Computed values

GGA-PBEsol gives SnPbGeSi in Pmm2 (-1.5% biaxial strain in the (001) plane) a mean density of states in a window of roughly ±0.4 eV centred on E_F of 0.102 states/eV per atom, a ΔE vs. the undeformed cell of 3.454 meV/atom and a mean biaxial stress (tension positive) of -1.227 GPa.
optB88-vdW gives trigonal Hf3 Re1 S4 Se4 in #156 (at 4 GPa) a mean density of states in a window of roughly ±0.4 eV centred on E_F of 0.337 states/eV per atom and a largest on-site spin moment of 0.001 Bohr magnetons.
GFN1-xTB (tight binding) predicts that monoclinic Mo2 Nb1 S8 W1 in #8 (at 3 GPa) has a mean density of states in a window of roughly ±0.4 eV centred on E_F of 0.315 states/eV per atom.
GGA-PBE gives cubic Mn1 Te2 in #205 a mean density of states in a window of roughly ±0.4 eV centred on E_F of 0.721 states/eV per atom, a spin polarization around the Fermi energy of -22.42 % and a largest on-site spin moment of 3.294 Bohr magnetons. In experiments on it, the ordered moment is 5 μB (pyrite, for Mn).
GGA-PBEsol predicts that hexagonal Hf1 S4 V1 in #187 (spins ferromagnetic) has a mean density of states in a window of roughly ±0.4 eV centred on E_F of 0.382 states/eV per atom, a spin polarization around the Fermi energy of -18.57 % and a largest on-site spin moment of 0.727 Bohr magnetons.
MS2 predicts that monoclinic N6 W5 Zr1 in #12 has a mean density of states in a window of roughly ±0.4 eV centred on E_F of 0.409 states/eV per atom.
GGA-PBE gives orthorhombic S5 Ta1 V1 in #65 a mean density of states in a window of roughly ±0.4 eV centred on E_F of 0.605 states/eV per atom.
AM05 gives cubic Re1 Te2 in #205 (remark: doubtful) a mean density of states in a window of roughly ±0.4 eV centred on E_F of 0.987 states/eV per atom.
SCAN predicts that orthorhombic In3 P1 Sb2 in #65 (remark: doubtful: the cell's symmetry or starting geometry may have kept it from a lower structure) has a mean density of states in a window of roughly ±0.4 eV centred on E_F of 0.540 states/eV per atom.
rev-vdW-DF2 gives trigonal Nb1 S2 Se6 W3 in #156 (+3.6% biaxial strain in the (0001) plane, other dimensions held) a mean density of states in a window of roughly ±0.4 eV centred on E_F of 0.234 states/eV per atom, a ΔE vs. the undeformed cell of 34.28 meV/atom and a mean biaxial stress (tension positive) of 7.246 GPa.
GGA-PBE predicts that monoclinic Ge2 Si2 Ti1 Zr1 in #3 (+1% biaxial strain in the (001) plane, other dimensions held) has a mean density of states in a window of roughly ±0.4 eV centred on E_F of 0.386 states/eV per atom, a ΔE vs. the undeformed cell of 2.580 meV/atom and a mean biaxial stress (tension positive) of 2.612 GPa.
optB88-vdW predicts that trigonal Mo2 Nb1 S8 Ti1 in #156 has a mean density of states in a window of roughly ±0.4 eV centred on E_F of 0.285 states/eV per atom.